Calculated properties

According to PBEsol on HSE06 geometries, a pair made of a Si-on-Zr substitution and H at an interstitial site (Si_{Zr}–H_{i}) in baddeleyite (ZrO2) (charge state 0, total spin 1/2, approximate point group C1) (remark: this charge is never the stable one) has a net spin on all the H atoms of 0.21 electrons, a net spin on all the O atoms of 0.37 electrons, a net spin on all the Si atoms of 0.36 electrons and a net spin on all the Zr atoms of 0.05 electrons. At the HSE06 level, Y on La's site next to interstitial H in hexagonal La2O3 in P-3m1 (charge 0, spin 1/2, about Cs symmetry) (remark: this charge is never the stable one) shows a net spin on all the H atoms of 0.65 electrons, a net spin on all the La atoms of 0.00 electrons, a net spin on all the O atoms of 0.35 electrons and a net spin on all the Y atoms of 0.00 electrons. According to DD-PBE0 on HSE06 geometries, a pair made of a La-on-Hf substitution and H at an interstitial site (La_{Hf}–H_{i}) in zircon-type HfSiO4 (charge state +1, total spin 1/2, approximate point group C1) (remark: the defect's images may have set the spin's place) has a net spin on all the H atoms of 0.00 electrons, a net spin on all the Hf atoms of -0.02 electrons, a net spin on all the La atoms of 0.00 electrons, a net spin on all the O atoms of 1.03 electrons and a net spin on all the Si atoms of -0.01 electrons.